Q: What does r2SCAN+rVV10 give for Na2PuSnSe4 (sodium plutonium tin selenide) (No. 10)?
A: The largest magnetic moment from the spin density integrated over an atomic sphere is 4.75 μB.

Q: What does r2SCAN give for ZrV4S8 (zirconium vanadium sulfide) (No. 194)?
A: The largest magnetic moment from the spin density integrated over an atomic sphere is 0.97 μB and the min E(other magnetic orders) − min E(altermagnetic orders) is -4.9 meV per magnetic atom.

Q: What does r2SCAN+U give for Ca2MnO6Sb (No. 11)?
A: The largest magnetic moment from the spin density integrated over an atomic sphere is 3.40 μB and the min E(other magnetic orders) − min E(altermagnetic orders) is -6.7 meV per magnetic atom.

Task: estimate the r2SCAN+U result for RbK2CrO4 (Fmm2).
Answer: largest magnetic moment from the spin density integrated over an atomic sphere 0.77 μB

Q: What does r2SCAN give for Rb2GdInO4 (rubidium gadolinium indium oxide) (No. 164)?
A: The largest magnetic moment from the spin density integrated over an atomic sphere is 6.85 μB.

Task: estimate the r2SCAN+U result for Cr3O14P4 (No. 2).
Answer: largest magnetic moment from the spin density integrated over an atomic sphere 3.22 μB

Q: What does r2SCAN+rVV10 give for RbLiUS3 (rubidium lithium uranium sulfide) (No. 63)?
A: The largest magnetic moment from the spin density integrated over an atomic sphere is 1.90 μB and the min E(other magnetic orders) − min E(altermagnetic orders) is -16 meV per magnetic atom.

Task: estimate the r2SCAN result for Ta2Mn3Al intermetallic (No. 194).
Answer: largest magnetic moment from the spin density integrated over an atomic sphere 2.56 μB

Task: estimate the r2SCAN result for Y2FePdC (yttrium iron palladium carbide) (No. 123).
Answer: largest magnetic moment from the spin density integrated over an atomic sphere 1.97 μB

Task: estimate the r2SCAN+U result for Sr3TiTa2O9 (strontium titanium tantalum oxide) (No. 12).
Answer: largest magnetic moment from the spin density integrated over an atomic sphere 0.69 μB

Q: What does r2SCAN give for Zr3V2Ga6 intermetallic (No. 59)?
A: The largest magnetic moment from the spin density integrated over an atomic sphere is 1.66 μB, the splitting between spin-up and spin-down bands averaged over the top 1 eV of filled states is 0.044 eV, the avg. spin splitting (CBM to CBM + 1 eV) is 0.075 eV, the maximum spin polarisation of the current is 11 % and the min E(other magnetic orders) − min E(altermagnetic orders) is 17 meV per magnetic atom.

Q: What does r2SCAN give for Sc2CrInC (P4/mmm)?
A: The largest magnetic moment from the spin density integrated over an atomic sphere is 2.58 μB.

Q: What does r2SCAN give for HfMnIn5 intermetallic (No. 123)?
A: The largest magnetic moment from the spin density integrated over an atomic sphere is 3.51 μB.

Q: What does r2SCAN+U+rVV10 give for Cl2Cu3O6Se2 (No. 12)?
A: The largest magnetic moment from the spin density integrated over an atomic sphere is 0.69 μB.

Task: estimate the r2SCAN+U result for CoPd3O6 (cobalt palladium oxide) (No. 65).
Answer: largest magnetic moment from the spin density integrated over an atomic sphere 2.64 μB

Task: estimate the r2SCAN result for MnS14Si2Y6 (No. 143).
Answer: largest magnetic moment from the spin density integrated over an atomic sphere 4.25 μB